Relaxed structures from a DFT study of Y on Al's site near the interface of amorphous Al2O3 on amorphous InGa3Zn2O8

They can include metastable forms and reference structures, such as a clean host or a free molecule. Learned potentials proposed many of the starting structures, and made any amorphous part.

A periodic cell (Al51Ga30In10O158YZn20), relaxed in r2SCAN:
270
Lattice="11 0 0 0 11 0 0 0 25.3497" pbc="T T T"
Ga 8.359 3.865 0.215
O 7.859 9.366 0.229
O 0.282 9.892 0.28
In 2.506 3.885 0.458
Zn 7.571 0.326 0.702
Zn 3.594 0.64 0.687
O 5.591 7.189 0.713
Ga 9.589 9.078 0.91
Ga 5.532 5.23 0.974
Ga 3.45 7.342 1.023
O 8.973 5.427 1.113
O 5.769 3.17 1.207
O 3.676 5.46 1.159
In 10.998 6.173 1.238
O 1.517 7.717 1.199
O 8.986 2.776 1.589
O 2.98 2.252 1.685
Zn 10.929 2.837 1.689
O 3.312 10.03 1.703
O 0.362 0.958 1.781
Zn 1.444 9.711 1.9
O 8.999 10.544 2.121
O 6.271 0.322 2.166
O 0.802 4.429 2.298
O 9.864 7.781 2.3
Ga 6.023 2.065 2.61
Zn 8.297 6.367 2.692
O 5.998 5.484 2.808
O 3.946 7.767 2.825
O 7.271 7.941 3.104
Ga 10.287 0.356 3.192
Zn 8.72 3.609 3.262
Ga 5.637 7.247 3.423
Ga 3.87 9.781 3.433
In 7.305 9.966 3.415
Ga 2.819 1.972 3.472
O 0.4 9.815 3.607
O 0.942 6.691 3.845
O 7.28 2.417 3.919
O 4.644 2.502 3.861
Zn 4.748 4.545 3.901
Ga 10.721 8.055 3.924
O 2.909 0.283 4.101
Ga 1.255 4.768 4.057
O 8.747 5.211 4.224
O 10.002 1.849 4.319
O 5.455 9.646 4.348
Zn 2.776 7.096 4.362
O 1.737 2.899 4.592
O 3.079 5.179 4.632
O 8.679 10.649 4.873
O 3.007 8.856 5.082
Zn 1.664 10.303 5.135
Ga 8.287 1.481 5.193
O 5.25 7.117 5.265
Ga 5.485 2.394 5.556
O 5.912 4.216 5.586
O 10.062 8.002 5.606
O 0.462 4.692 5.776
Zn 10.682 2.897 5.963
Ga 4.722 8.805 5.977
O 6.653 1.08 6.102
In 7.822 4.974 6.088
O 8.695 2.886 6.468
In 2.367 3.867 6.549
Zn 4.845 5.715 6.518
Zn 10.756 6.336 6.56
In 9.087 9.524 6.633
O 4.029 2.471 6.7
O 0.594 10.366 6.677
O 4.607 10.418 6.956
O 7.08 9.061 7.138
O 9.127 5.811 7.386
O 1.284 7.116 7.478
Ga 6.374 10.764 7.494
O 0.927 2.577 7.583
Zn 1.45 0.733 7.724
O 3.47 5.152 7.7
Ga 0.857 8.829 7.749
O 6.375 5.726 7.783
O 4.33 8.022 7.811
O 8.716 0.221 8.003
Ga 4.419 1.969 8.405
In 8.049 2.254 8.407
O 10.111 8.956 8.453
Zn 2.92 6.806 8.568
Ga 3.917 9.794 8.63
O 6.128 1.289 8.655
In 6.268 7.732 8.749
O 3.165 0.727 8.792
O 2.102 9.459 8.899
Zn 8.881 5.239 9.18
O 9.669 3.316 9.33
Ga 5.695 4.756 9.264
O 5.67 9.79 9.445
O 0.275 0.8 9.607
Ga 0.368 2.735 9.587
O 4.509 3.326 9.651
O 7.305 3.92 9.67
Ga 9.596 10.909 9.676
O 1.668 4.026 9.948
O 7.915 7.195 9.923
Ga 9.585 7.965 9.931
O 5.062 6.301 10.017
O 10.327 6.319 10.161
Zn 1.984 0.025 10.258
Zn 6.323 0.304 10.513
O 8.225 1.031 10.454
O 2.554 7.158 10.646
Ga 3.14 3.355 10.893
O 9.78 9.525 10.934
In 1.093 5.753 10.959
O 3.236 9.911 11.201
In 8.764 2.851 11.345
O 2.49 1.707 11.437
O 10.883 2.789 11.649
Ga 4.395 6.539 11.729
Zn 7.875 6.508 11.822
O 5.404 1.124 12.001
O 3.572 4.759 12.03
Ga 2.333 8.567 11.999
O 8.539 4.706 12.34
O 6.08 7.045 12.41
Zn 3.741 0.308 12.475
Ga 0.964 1.32 12.648
O 10.316 0.44 12.922
O 8.525 8.079 12.92
O 0.67 8.475 12.929
Ga 9.908 9.461 12.877
O 0.715 5.769 12.971
O 3.542 7.614 13.04
Ga 6.29 1.864 13.396
O 2.055 10.907 13.394
O 8.147 2.215 13.488
O 6.032 3.698 13.532
Y 10.872 3.954 13.612
Ga 6.766 8.333 13.595
Zn 4.18 4.213 13.749
O 6.532 10.137 13.802
O 1.435 2.547 13.896
Al 7.729 4.231 13.873
Al 0.725 7.109 14.11
Ga 9.42 0.813 14.638
O 9.569 9.915 14.687
O 7.343 5.752 14.77
O 9.227 4.319 14.912
Al 3.75 7.567 14.869
O 4.202 5.754 15.015
O 5.509 1.431 15.075
O 3.453 9.361 15.137
Al 2.047 10.45 15.096
O 2.074 6.834 15.168
O 10.37 7.16 15.218
O 5.775 7.707 15.159
O 3.323 3.445 15.439
Al 6.414 10.89 15.354
O 10.44 2.047 15.696
Al 1.551 2.537 15.694
O 0.911 4.287 15.747
Al 5.825 5.892 15.712
Al 8.846 6.3 15.654
Al 2.521 5.172 15.797
O 7.974 0.503 15.917
O 2.271 0.941 16.01
Al 10.007 8.828 16.018
O 0.753 9.575 16.011
Al 4.798 2.73 16.154
O 8.358 8.014 16.192
Al 9.664 3.541 16.498
O 5.825 4.156 16.456
O 5.804 9.818 16.586
Al 6.701 8.221 16.789
Al 4.132 9.37 16.793
O 4.018 7.645 16.988
O 8.042 2.898 17.129
O 8.934 5.216 17.106
O 6.593 6.379 17.306
Al 7.976 1.214 17.539
Al 7.256 4.477 17.477
O 4.372 1.952 17.641
O 2.608 5.312 17.558
O 1.603 2.574 17.723
Al 1.221 9.623 17.746
O 2.957 10.224 17.661
Al 2.737 1.042 17.885
Al 2.896 6.966 18.148
O 10.257 9.099 18.083
O 10.397 3.468 18.191
Al 1.25 4.345 18.313
O 1.46 7.968 18.265
O 6.576 0.607 18.393
O 9.455 0.819 18.434
Al 0.018 1.81 18.541
O 6.958 8.565 18.524
O 0.965 0.212 18.565
O 0.17 5.744 18.571
Al 9.509 5.1 18.986
Al 7.312 6.861 19.02
Al 10.819 7.446 18.992
Al 5.183 1.563 19.219
O 7.535 4.814 19.192
O 9.06 6.896 19.208
Al 9.548 10.258 19.323
Al 6.444 10.047 19.48
O 4.755 9.363 19.61
O 3.442 0.968 19.662
O 3.524 6.79 19.766
O 1.954 4.254 20.048
O 6.012 2.909 20.147
O 0.56 1.9 20.243
O 6.018 6.471 20.179
O 8.07 10.181 20.245
Al 1.083 0.15 20.468
Al 6.197 4.71 20.574
Al 4.952 7.859 20.626
O 2.196 9.748 20.602
O 5.731 0.46 20.658
O 9.877 4.683 20.685
O 0.28 7.485 20.703
Al 3.864 10.505 20.671
Al 3.013 5.494 20.823
O 10.544 10.306 20.752
Al 1.397 3.034 21.237
O 4.43 4.596 21.403
Al 6.63 1.81 21.494
Al 1.816 8.152 21.544
O 6.327 8.715 21.499
Al 0.133 5.812 21.562
O 1.891 6.242 21.948
O 3.674 8.188 21.893
Al 7.717 9.619 21.893
O 8.319 2.345 21.953
Al 8.938 4.197 22.139
O 7.259 4.868 22.063
O 1.08 0.413 22.27
O 2.764 2.441 22.254
O 0.516 3.981 22.4
O 3.979 10.922 22.496
Al 10.716 10.179 22.584
Al 4.194 3.392 22.682
O 9.187 9.057 22.717
O 9.855 6.013 22.785
O 7.187 0.126 22.856
O 5.691 2.463 22.859
O 0.909 8.837 23.043
Al 2.552 0.818 23.053
O 5.082 6.385 23.422
Al 8.536 1.398 23.465
Al 6.651 5.761 23.47
Al 9.324 7.469 23.548
Al 4.278 7.895 23.495
Al 5.451 10.801 23.518
O 10.02 0.478 23.88
O 9.323 3.707 23.923
O 7.649 7.121 24.037
Al 0.089 3.95 24.072
O 5.467 9.132 24.115
O 4.084 3.48 24.441
O 2.96 8.012 24.65
O 2.147 0.541 24.708
Al 5.736 2.586 24.779
Al 1.138 8.388 24.787
O 5.163 0.851 24.905
O 7.57 1.927 24.87
O 6.692 4.583 24.851
O 0.97 5.152 24.994
O 10.347 7.7 24.982
O 0.556 2.581 25.091
Al 6.644 8.198 25.068
Al 0.439 0.741 25.242

A periodic cell (Al51Ga30In10O158YZn20, charge -1, net moment 1 μB), relaxed in r2SCAN:
270
Lattice="11 0 0 0 11 0 0 0 25.3497" pbc="T T T"
Ga 8.369 3.906 0.231
O 7.878 9.388 0.22
O 0.29 9.916 0.281
In 2.502 3.905 0.467
Zn 7.612 0.352 0.723
Zn 3.611 0.683 0.711
O 5.599 7.194 0.715
Ga 9.597 9.096 0.926
Ga 5.532 5.231 0.962
Ga 3.439 7.354 1.01
O 8.978 5.465 1.129
O 5.777 3.193 1.206
O 3.678 5.479 1.159
O 1.52 7.743 1.205
In 0.012 6.19 1.29
O 8.992 2.816 1.597
O 2.993 2.29 1.695
Zn 10.932 2.855 1.733
O 3.309 10.075 1.703
O 0.372 0.975 1.787
Zn 1.446 9.747 1.91
O 6.275 0.345 2.149
O 9.005 10.569 2.117
O 0.83 4.439 2.328
O 9.872 7.806 2.322
Ga 6.033 2.084 2.61
Zn 8.309 6.409 2.726
O 6.012 5.498 2.786
O 3.941 7.813 2.783
O 7.258 8.003 3.031
Ga 10.288 0.371 3.2
Zn 8.719 3.664 3.276
Ga 5.636 7.274 3.32
Ga 3.866 9.836 3.43
In 7.298 10.012 3.438
Ga 2.828 2.007 3.481
O 0.398 9.831 3.611
O 0.951 6.696 3.825
O 7.298 2.442 3.896
O 4.656 2.517 3.863
Zn 4.772 4.558 3.892
Ga 10.734 8.067 3.948
O 2.878 0.319 4.099
Ga 1.301 4.783 4.095
O 10.028 1.894 4.278
O 8.738 5.261 4.255
Zn 2.788 7.13 4.314
O 5.441 9.759 4.366
O 1.781 2.939 4.618
O 3.124 5.227 4.664
O 8.702 10.695 4.868
O 2.985 8.895 5.036
Zn 1.646 10.339 5.145
Ga 8.315 1.536 5.178
O 5.234 7.208 5.151
Ga 5.473 2.434 5.573
O 5.909 4.239 5.582
O 10.074 8.005 5.625
O 0.529 4.709 5.823
Zn 10.685 2.927 5.938
Ga 4.679 8.838 5.95
O 6.672 1.14 6.102
In 7.811 5.034 6.144
O 8.72 2.919 6.438
Zn 4.818 5.827 6.369
In 2.401 3.849 6.634
Zn 10.77 6.334 6.589
In 9.133 9.569 6.644
O 4.034 2.425 6.737
O 0.599 10.315 6.704
O 4.588 10.432 6.965
O 7.11 9.12 7.158
O 9.174 5.801 7.437
Ga 6.366 10.786 7.391
O 0.891 2.525 7.53
O 1.354 7.056 7.471
O 6.345 5.959 7.611
O 3.687 5.089 7.734
O 4.267 8.028 7.74
Zn 1.434 0.691 7.754
Ga 0.887 8.761 7.762
O 8.796 0.255 8.011
Ga 4.439 1.875 8.436
In 7.998 2.245 8.375
O 10.133 8.913 8.457
Zn 2.956 6.734 8.637
Ga 3.889 9.762 8.63
O 6.134 1.148 8.691
In 6.223 7.774 8.744
O 3.134 0.679 8.824
Ga 5.47 4.796 8.928
O 2.082 9.408 8.952
O 7.142 3.992 9.185
Zn 8.798 5.139 9.184
O 9.592 3.204 9.389
Ga 0.381 2.787 9.461
O 5.535 9.674 9.581
O 0.253 0.837 9.702
O 4.564 3.235 9.659
O 1.821 3.986 9.652
Ga 9.592 10.897 9.691
O 4.951 6.278 9.935
O 7.843 7.219 9.944
Ga 9.549 7.871 9.853
O 10.223 6.225 10.206
Zn 1.932 10.982 10.297
Zn 6.325 0.204 10.544
O 8.227 0.933 10.567
O 2.392 6.942 10.636
Ga 3.143 3.303 10.807
O 9.77 9.445 10.935
In 0.936 5.436 10.978
O 3.08 9.813 11.291
O 2.52 1.666 11.452
In 9.06 2.627 11.491
O 0.109 3.396 11.463
Zn 7.761 6.302 11.713
Ga 4.334 6.394 11.689
Ga 2.237 8.347 11.892
O 3.536 4.654 12.022
O 5.365 0.986 12.064
O 8.37 4.505 12.271
O 6.008 6.906 12.382
Zn 3.739 0.11 12.526
Ga 9.805 9.035 12.743
Ga 1.205 1.404 12.768
O 10.35 1.402 12.925
O 8.444 7.804 12.946
O 0.623 8.355 12.908
O 0.754 5.678 13.037
O 3.477 7.503 13.012
Ga 6.178 1.853 13.417
O 1.979 10.901 13.495
O 5.914 3.661 13.634
Ga 6.679 8.195 13.559
O 8.017 2.173 13.654
Y 10.926 3.842 13.663
Zn 4.01 4.11 13.782
O 6.555 10.004 13.822
O 1.698 2.687 13.949
Al 7.67 4.155 13.877
Al 0.752 7.02 14.112
O 9.685 10.048 14.29
Ga 9.378 0.969 14.55
O 7.294 5.698 14.772
Al 3.717 7.521 14.832
O 9.239 4.372 14.872
O 4.153 5.71 15.035
O 5.53 1.366 15.145
O 10.324 7.207 15.109
O 5.71 7.654 15.142
O 3.372 9.306 15.148
O 2.049 6.832 15.243
Al 1.986 10.432 15.184
Al 6.465 10.83 15.345
O 3.333 3.446 15.608
Al 8.83 6.283 15.576
O 10.487 2.105 15.671
Al 5.785 5.845 15.725
Al 9.934 8.911 15.691
Al 1.608 2.564 15.781
O 8.079 0.369 15.927
O 0.893 4.295 15.856
Al 2.522 5.178 15.88
O 2.243 0.934 16.061
O 8.334 8.113 16.056
O 0.591 9.635 16.053
Al 4.828 2.695 16.211
Al 9.743 3.603 16.482
O 5.826 4.14 16.526
O 5.767 9.798 16.567
Al 6.679 8.216 16.754
Al 4.093 9.34 16.79
O 4.052 7.626 17.044
O 8.098 2.887 17.051
O 8.966 5.247 17.079
O 6.64 6.395 17.27
Al 8.028 1.205 17.51
Al 7.31 4.461 17.453
O 2.62 5.324 17.632
O 2.889 10.179 17.648
O 4.366 1.904 17.678
O 1.61 2.583 17.784
Al 1.106 9.611 17.815
Al 2.717 1.006 17.935
O 10.392 3.485 18.22
Al 2.904 6.985 18.193
O 1.453 7.952 18.264
O 10.309 9.132 18.325
O 6.609 0.62 18.364
Al 1.251 4.362 18.36
O 9.46 0.845 18.489
O 6.975 8.58 18.483
O 0.975 0.242 18.615
Al 0.021 1.836 18.595
O 0.17 5.754 18.624
Al 9.515 5.105 19.015
Al 7.318 6.877 18.99
Al 10.809 7.467 19.038
Al 5.19 1.553 19.239
O 7.558 4.79 19.17
O 9.051 6.888 19.224
Al 6.461 10.071 19.426
Al 9.545 10.298 19.421
O 4.794 9.36 19.645
O 3.447 0.933 19.696
O 3.527 6.818 19.815
O 1.959 4.273 20.092
O 6.026 6.469 20.139
O 6.015 2.913 20.152
O 0.565 1.929 20.294
O 8.041 10.148 20.275
Al 1.085 0.176 20.52
O 5.767 0.465 20.648
Al 6.211 4.714 20.559
O 2.172 9.746 20.618
O 9.882 4.688 20.718
O 0.279 7.489 20.748
Al 4.977 7.853 20.661
Al 3.856 10.469 20.703
Al 3.02 5.513 20.856
O 10.515 10.406 20.851
Al 1.411 3.056 21.281
O 4.448 4.614 21.407
Al 6.638 1.817 21.502
Al 0.143 5.82 21.598
Al 1.812 8.163 21.577
O 6.335 8.637 21.599
O 3.68 8.239 21.909
Al 7.702 9.601 21.928
O 8.321 2.357 21.966
O 1.906 6.263 21.988
O 7.26 4.891 22.057
Al 8.933 4.212 22.16
O 1.119 0.431 22.316
O 2.788 2.464 22.274
O 0.539 4.013 22.437
O 4.002 10.937 22.508
Al 10.719 10.213 22.644
Al 4.215 3.421 22.694
O 9.857 6.027 22.813
O 9.188 9.072 22.75
O 7.186 0.132 22.869
O 5.704 2.483 22.862
Al 2.589 0.847 23.084
O 0.909 8.857 23.067
O 5.077 6.402 23.415
Al 8.537 1.409 23.478
Al 6.651 5.787 23.466
Al 4.293 7.924 23.506
Al 5.463 10.816 23.547
Al 9.327 7.484 23.576
O 10.027 0.508 23.903
O 9.324 3.725 23.935
Al 0.086 3.984 24.102
O 7.651 7.133 24.056
O 5.467 9.155 24.158
O 4.1 3.516 24.45
O 2.961 8.027 24.647
O 2.165 0.581 24.734
Al 5.751 2.609 24.784
O 6.7 4.598 24.839
Al 1.135 8.403 24.806
O 5.155 0.887 24.904
O 7.574 1.939 24.877
O 0.967 5.187 25.02
O 10.351 7.716 25.005
O 0.562 2.614 25.113
Al 6.658 8.216 25.093
Al 0.456 0.773 25.264

A periodic cell (Al51Ga30In10O158YZn20), relaxed in r2SCAN:
270
Lattice="11 0 0 0 11 0 0 0 25.3497" pbc="T T T"
Ga 8.367 3.899 0.227
O 7.871 9.389 0.233
O 0.286 9.922 0.285
In 2.506 3.911 0.449
Zn 7.589 0.346 0.708
Zn 3.608 0.697 0.699
O 5.617 7.203 0.751
Ga 9.595 9.101 0.925
Ga 5.535 5.237 0.954
Ga 3.428 7.353 1.009
O 8.969 5.459 1.143
O 5.779 3.195 1.205
O 3.68 5.482 1.162
O 1.513 7.745 1.209
In -0.001 6.195 1.273
O 8.988 2.818 1.608
O 2.99 2.304 1.694
Zn 10.931 2.874 1.718
O 3.304 10.102 1.713
O 0.374 0.993 1.777
Zn 1.448 9.745 1.902
O 9 10.571 2.129
O 6.273 0.35 2.153
O 0.808 4.458 2.34
O 9.87 7.808 2.325
Ga 6.031 2.088 2.606
Zn 8.31 6.42 2.731
O 6.011 5.495 2.787
O 3.931 7.828 2.778
O 7.262 8.002 3.074
Ga 10.298 0.384 3.175
Zn 8.685 3.691 3.259
Ga 5.628 7.277 3.29
Ga 3.862 9.858 3.434
In 7.294 10.014 3.434
Ga 2.821 2.017 3.475
O 0.394 9.841 3.606
O 7.288 2.445 3.907
O 4.654 2.525 3.862
Zn 4.762 4.563 3.879
O 0.953 6.711 3.859
Ga 10.734 8.079 3.945
O 2.874 0.338 4.113
Ga 1.294 4.799 4.098
O 10.036 1.865 4.297
O 8.732 5.264 4.266
Zn 2.796 7.141 4.313
O 5.434 9.788 4.374
O 1.778 2.948 4.621
O 3.123 5.228 4.67
O 8.66 10.692 4.896
O 2.973 8.911 5.035
O 5.207 7.224 5.13
Zn 1.632 10.352 5.137
Ga 8.319 1.538 5.176
Ga 5.482 2.447 5.562
O 5.908 4.252 5.581
O 10.074 8.021 5.625
O 0.533 4.711 5.833
Zn 10.693 2.928 5.927
Ga 4.664 8.851 5.94
O 6.681 1.175 6.137
In 7.802 5.038 6.15
Zn 4.806 5.843 6.348
O 8.734 2.92 6.435
In 2.405 3.848 6.62
Zn 10.765 6.341 6.577
In 9.125 9.573 6.646
O 4.047 2.438 6.735
O 0.587 10.328 6.697
O 4.578 10.442 6.963
O 7.109 9.136 7.177
O 9.169 5.81 7.429
Ga 6.35 10.794 7.387
O 0.897 2.525 7.531
O 1.348 7.066 7.461
O 6.328 5.987 7.595
O 3.682 5.097 7.721
O 4.253 8.042 7.74
Ga 0.88 8.768 7.745
Zn 1.43 0.688 7.761
O 8.812 0.261 8.017
Ga 4.444 1.885 8.433
In 7.996 2.236 8.358
O 10.128 8.91 8.443
Zn 2.946 6.739 8.629
Ga 3.878 9.772 8.629
O 6.133 1.147 8.7
In 6.206 7.785 8.743
O 3.136 0.696 8.818
Ga 5.452 4.81 8.899
O 2.063 9.445 8.93
O 7.127 3.995 9.106
Zn 8.791 5.134 9.172
O 9.577 3.199 9.388
Ga 0.372 2.797 9.461
O 4.558 3.25 9.648
O 1.811 3.998 9.645
O 5.523 9.681 9.581
O 0.25 0.847 9.702
Ga 9.594 10.909 9.695
Ga 9.536 7.875 9.837
O 4.94 6.281 9.927
O 7.831 7.231 9.929
O 10.203 6.229 10.193
Zn 1.94 0.008 10.299
Zn 6.318 0.206 10.545
O 8.226 0.936 10.564
O 2.357 6.951 10.602
Ga 3.136 3.316 10.797
O 9.765 9.452 10.917
In 0.918 5.445 10.97
O 3.077 9.815 11.271
O 2.511 1.68 11.433
In 9.066 2.619 11.502
O 0.098 3.411 11.45
Zn 7.767 6.311 11.701
Ga 4.352 6.389 11.691
Ga 2.236 8.343 11.868
O 3.536 4.66 12.012
O 5.356 0.987 12.054
O 8.352 4.505 12.234
O 6.018 6.914 12.368
Zn 3.751 0.082 12.533
Ga 9.809 9.043 12.731
Ga 1.222 1.406 12.772
O 10.366 1.399 12.906
O 8.447 7.815 12.917
O 0.621 8.36 12.88
O 0.746 5.688 13.022
O 3.48 7.506 12.985
Ga 6.177 1.856 13.405
O 1.993 10.899 13.483
O 8.023 2.167 13.604
O 5.916 3.664 13.608
Ga 6.687 8.2 13.553
Y 10.94 3.847 13.668
Zn 4.01 4.109 13.776
O 6.555 10.012 13.801
O 1.72 2.696 13.934
Al 7.667 4.17 13.852
Al 0.75 7.03 14.097
O 9.689 10.054 14.274
Ga 9.382 0.972 14.536
O 7.297 5.716 14.742
O 9.229 4.363 14.847
Al 3.722 7.529 14.815
O 4.157 5.718 15.013
O 5.535 1.372 15.127
O 10.321 7.217 15.091
O 5.71 7.663 15.124
O 3.383 9.314 15.126
O 2.053 6.844 15.22
Al 1.995 10.437 15.18
Al 6.469 10.834 15.33
O 10.485 2.114 15.643
O 3.343 3.455 15.599
Al 8.826 6.295 15.566
Al 5.789 5.853 15.707
Al 9.936 8.919 15.686
Al 1.627 2.578 15.774
O 0.905 4.306 15.822
O 8.082 0.379 15.907
Al 2.528 5.192 15.867
O 2.25 0.945 16.045
O 8.331 8.124 16.036
O 0.595 9.642 16.038
Al 4.836 2.701 16.203
Al 9.73 3.602 16.469
O 5.834 4.148 16.5
O 5.771 9.804 16.552
Al 6.68 8.223 16.745
Al 4.097 9.345 16.775
O 8.092 2.889 17.04
O 4.053 7.631 17.026
O 8.966 5.249 17.057
O 6.644 6.402 17.252
Al 7.31 4.466 17.442
Al 8.03 1.207 17.5
O 2.62 5.333 17.618
O 2.89 10.185 17.626
O 4.371 1.911 17.667
O 1.613 2.592 17.767
Al 1.107 9.617 17.803
Al 2.721 1.012 17.925
O 10.39 3.488 18.202
Al 2.908 6.993 18.184
O 1.456 7.959 18.252
O 10.308 9.137 18.305
O 6.61 0.624 18.354
Al 1.259 4.368 18.356
O 9.462 0.845 18.476
O 6.976 8.586 18.472
O 0.98 0.248 18.603
Al 0.022 1.841 18.585
O 0.173 5.756 18.615
Al 9.517 5.109 19.005
Al 7.32 6.882 18.979
Al 10.811 7.471 19.026
Al 5.194 1.562 19.231
O 7.558 4.798 19.157
O 9.054 6.893 19.205
Al 6.463 10.079 19.414
Al 9.544 10.298 19.41
O 4.799 9.367 19.642
O 3.452 0.939 19.684
O 3.53 6.824 19.806
O 6.014 2.923 20.146
O 1.966 4.277 20.084
O 6.03 6.478 20.132
O 0.569 1.934 20.282
O 8.04 10.145 20.268
Al 1.086 0.18 20.511
O 5.771 0.474 20.641
Al 6.212 4.724 20.553
O 2.178 9.753 20.614
O 9.88 4.695 20.71
O 0.278 7.497 20.737
Al 4.979 7.859 20.656
Al 3.862 10.48 20.696
O 10.516 10.407 20.839
Al 3.022 5.521 20.85
Al 1.413 3.061 21.273
O 4.452 4.63 21.411
Al 6.638 1.828 21.494
Al 0.142 5.828 21.587
Al 1.812 8.168 21.568
O 6.33 8.636 21.612
O 3.68 8.231 21.908
Al 7.7 9.602 21.922
O 8.322 2.362 21.966
O 1.903 6.267 21.98
O 7.26 4.899 22.054
Al 8.934 4.216 22.154
O 1.116 0.437 22.308
O 2.79 2.468 22.268
O 0.537 4.015 22.428
O 4.004 10.941 22.504
Al 10.719 10.216 22.633
Al 4.217 3.426 22.688
O 9.187 9.078 22.747
O 9.863 6.033 22.81
O 7.188 0.131 22.871
O 5.706 2.488 22.86
Al 2.588 0.85 23.074
O 0.908 8.861 23.064
Al 8.535 1.406 23.472
Al 6.654 5.791 23.465
O 5.078 6.409 23.458
Al 4.29 7.93 23.506
Al 5.464 10.816 23.544
Al 9.328 7.489 23.568
O 10.029 0.512 23.901
O 9.324 3.738 23.936
Al 0.086 3.994 24.092
O 7.655 7.135 24.059
O 5.462 9.158 24.168
O 4.102 3.518 24.446
O 2.164 0.589 24.727
O 2.959 8.034 24.652
Al 5.754 2.613 24.777
O 6.701 4.599 24.84
Al 1.132 8.409 24.801
O 5.165 0.889 24.906
O 7.58 1.944 24.878
O 0.968 5.193 25.019
O 10.347 7.721 25.006
O 0.563 2.626 25.108
Al 6.655 8.214 25.091
Al 0.453 0.781 25.251
